{"compound": "tetragonal ordered ZnS0.5Se0.5", "space_group": "No. 123", "system": "external pressure of 2 GPa", "method": "LDA", "cell length a [Å]": 3.584, "cell length c [Å]": 5.083, "calculated density [g/cm³]": 6.148, "mean nearest-neighbor separation [Å]": 2.535, "mean Zn-site bond distance (CN = 6) [Å]": 2.537}
{"compound": "ZnSiO3", "space_group": "Ibam", "system": "started as Ibam", "expt.": "ZnSiO3 (ilmenite, R-3): density = 5.253 g/cm³ (X-ray density, powder X-ray diffraction)", "method": "PBEsol", "cell length a [Å]": 9.352, "lattice parameter b [Å]": 10.91, "cell length c [Å]": 5.496, "calculated density [g/cm³]": 3.352, "mean nearest-neighbor separation [Å]": 1.689, "shortest Zn nearest-neighbor distance [Å]": 1.937}